Simulation summary

calcium hexafluorotitanate (CaTiF$_{6}$) (R$\bar{3}$, rhombohedral), neutral Ca-site vacancy (VCa), 32-atom cell, μ$_{i}$ = μ$_{i}$(pure element)
functional: SevenNet-0 (machine-learned potential)
energy of formation: 12.5 eV

ordered InP$_{0.5}$As$_{0.5}$ (Cm, monoclinic), neutral P-site vacancy (VP) (site 2 of 4), 32-atom cell, μ$_{i}$ = μ$_{i}$(pure element)
functional: HSE06 hybrid DFT
remark: doubtful: it includes the strain energy of another functional's geometry
energy of formation: 2.9 eV

Hg5ZnSeTe5 (P1), neutral Zn-on-Hg antisite (site 3 of 5), 36-atom cell, from the pure elements
functional: DFT (PBEsol)
energy of formation: -0.5 eV

lanthanum vanadate (LaVO$_{4}$) (I4$_{1}$/a, tetragonal), neutral La-site vacancy (v$_{La}$), 48-atom cell, μ$_{i}$ = μ$_{i}$(pure element)
functional: WC
remark: doubtful: it includes the strain energy of another functional's geometry
energy of formation: 14.7 eV

InGa$_{2}$AlAs$_{4}$ (I$\bar{4}$2m, tetragonal), neutral Al-site vacancy (VAl), 32-atom cell, μ$_{i}$ = μ$_{i}$(pure element)
functional: r2SCAN meta-GGA
energy of formation: 4.1 eV

In2Ga4As5Sb (Pm), neutral As-on-Ga antisite (site 2 of 4), 24-atom cell, from the pure elements
functional: GAM
energy of formation: 1.6 eV

RhCo$_{6}$Ni$_{2}$Al$_{3}$ (Fmmm, orthorhombic), neutral Al antisite on the Co site (AlCo) (next to 4 Al, 4 Co and 4 Ni), 36-atom cell, μ$_{i}$ = μ$_{i}$(pure element)
functional: r2SCAN meta-GGA
energy of formation: -0.7 eV

Ge$_{2}$Sb$_{4}$STe$_{7}$ (Cm, monoclinic), neutral Sb antisite on the Ge site (SbGe) (6-fold site), 42-atom cell, μ$_{i}$ = μ$_{i}$(pure element)
functional: MS-PBEl
remark: doubtful: it includes the strain energy of another functional's geometry
energy of formation: 0.2 eV

In$_{2}$GaAlO$_{6}$ (P1, triclinic), neutral native O interstitial (O$_{i}$), 30-atom cell, μ$_{i}$ = μ$_{i}$(pure element)
functional: r2SCAN meta-GGA
energy of formation: 1.4 eV

AgAu$_{2}$InSb$_{2}$ (P$\bar{4}$m2, tetragonal), neutral Au-site vacancy (VAu), 24-atom cell, μ$_{i}$ = μ$_{i}$(pure element)
functional: r2SCAN meta-GGA
energy of formation: 0.4 eV

Mg$_{7}$TiH$_{16}$ (Fm$\bar{3}$m, cubic), neutral native Mg interstitial (Mg$_{i}$), 24-atom cell, μ$_{i}$ = μ$_{i}$(pure element)
functional: r2SCAN meta-GGA
energy of formation: 3.3 eV

ordered Sn$_{0.4375}$Si$_{0.0625}$Ge$_{0.5}$ (P1, triclinic), neutral Ge-site vacancy (VGe) (site 2 of 8), 32-atom cell, μ$_{i}$ = μ$_{i}$(pure element)
functional: DFT (PBEsol)
remark: doubtful
energy of formation: 0.7 eV